{"formula": "KNaTe", "sg": "#62", "case": "N_Te defect, at the chemical potential limit most favorable to the defect", "xc": "r2SCAN+rVV10 with HSE06 band edges", "defect formation enthalpy with the Fermi energy at midgap [eV]": 2.84}
{"formula": "AsSF", "sg": "P21/m", "case": "O on F's site", "xc": "r2SCAN+rVV10 with HSE06 band edges", "remark": "further charges may be stable", "(0/−1) thermodynamic transition level above the valence band edge [eV]": 1.26, "(0/−1) thermodynamic transition level below the conduction band edge [eV]": 2.18}
{"formula": "ZrSiO4", "sg": "I41/amd", "case": "F on O's site next to interstitial H", "xc": "PBE0", "Eb (F_O (q = +1) + Hᵢ (q = +1) -> (F_O–Hᵢ) (q = +2), positive if bound) [eV]": -0.23, "Eb (F_O (q = +1) + Hᵢ (q = -1) -> (F_O–Hᵢ) (q = 0), positive if bound) [eV]": 1.31, "Eb (F_O (q = 0) + Hᵢ (q = -1) -> (F_O–Hᵢ) (q = -1), positive if bound) [eV]": 1.09}
{"formula": "ordered CuGaSe₁.₅S₀.₅", "sg": "#5", "case": "Ni_Cu defect, at the chemical potential limit most favorable to the defect", "xc": "r2SCAN with HSE06 band edges", "defect formation energy of the +1 charge state for EF at the valence band edge [eV]": -0.22, "defect formation energy of the 0 charge state for EF at the valence band edge [eV]": 0.47, "defect formation energy of the -1 charge state for EF at the valence band edge [eV]": 1.97}
{"formula": "Rb2Se2", "sg": "P-62m", "case": "interstitial H", "xc": "r2SCAN+rVV10 with HSE06 band edges", "remark": "further charges may be stable", "zero-phonon line for electron capture in charge state 0 [eV]": 0.90, "dFC (electron capture, initial charge state 0) [eV]": 0.55, "mean phonon energy ħω for electron capture at q = 0 [meV]": 23, "HR factor S, lower limit (e⁻ capture, charge state 0)": 24.1, "classical barrier for electron capture by multiphonon emission at a center of charge 0 [eV]": 0.06}
{"formula": "m-HfO₂", "case": "In_Hf-Ca_Hf complex", "xc": "r²SCAN", "metastable (−2/−3) thermodynamic transition level above the valence band edge [eV]": 0.53}
{"formula": "CoPd", "sg": "#63", "case": "(010)-oriented surface, Pd termination above Co", "xc": "r²SCAN", "surface formation energy [J/m^2]": 1.64}
{"formula": "gudmundite (FeSbS)", "case": "(100)-oriented surface, Sb termination above Fe, from the bulk band edges", "xc": "r²SCAN", "ionisation energy [eV]": 4.88}